Simulation summary

HSE06 run on monoclinic lanthanum tantalate (P2_1/c) finished: theoretical direct gap Eg,dir = 5.090 eV
B3PW91 run on GaAlSTeSe (P1), -1% biaxial strain in the (100) plane finished: theoretical direct gap Eg,dir = 3.203 eV, median energy of optical excitations = 6.438 eV
TPSSh run on cubic ZnMgRb2F6 (Fm-3m), using the Rb2MgCdF6 cell parameters finished: theoretical direct gap Eg,dir = 6.609 eV
HSE06 run on MgPb3Sn2S6 (P3m1), -0.5% biaxial strain in the (0001) plane finished: theoretical direct gap Eg,dir = 0.510 eV
r2SCANh run on monoclinic C34H28N4 (C2/m), external pressure of 1.5 GPa finished: theoretical direct gap Eg,dir = 1.561 eV
r2SCAN50 run on AgCuZnSiS4 (I-4) finished: theoretical direct gap Eg,dir = 5.167 eV
HISS+SOC run on rhombohedral InBiTe3 (R3m) finished: theoretical direct gap Eg,dir = 0.362 eV
r2SCAN run on monoclinic AlInTe2 (Cm), +1.5% [100] uniaxial strain finished: theoretical direct gap Eg,dir = 0.861 eV
r2SCAN+D3(BJ) run on triclinic C12H4P2Se2 (P-1), external pressure of 6 GPa (remark: doubtful: the cell isn't fully relaxed) finished: theoretical direct gap Eg,dir = 0.153 eV
r2SCAN run on monoclinic ZnN6 (C2), external pressure of 6 GPa finished: theoretical direct gap Eg,dir = 3.095 eV
DD-RSH-CAM run on C8H18As2O4 (C2/m), at 1 GPa finished: theoretical direct gap Eg,dir = 7.626 eV
HSE06 run on NaAlS2 (R-3m), on the lattice of AgAlS2 finished: theoretical direct gap Eg,dir = 2.725 eV, hole effective mass (harmonic mean over directions) = 0.732 m_0
LAK run on rhombohedral strontium zirconate (R-3c) finished: theoretical direct gap Eg,dir = 4.500 eV
BEEF-vdW run on monoclinic Ge6Se5Te (C2/m), external pressure of 0.5 GPa finished: theoretical direct gap Eg,dir = 0.250 eV
HSE06 run on MgCd2Hg2Te5 (Imm2), +4.5% biaxial strain in the (001) plane finished: theoretical direct gap Eg,dir = 0.768 eV, E(ε) − E(0) = 16.56 meV atom⁻¹, average in-plane stress (σxx + σyy)/2 (tensile > 0) = 1.673 GPa
B3LYP run on monoclinic HgMgBeSe3 (Cm) finished: theoretical direct gap Eg,dir = 2.494 eV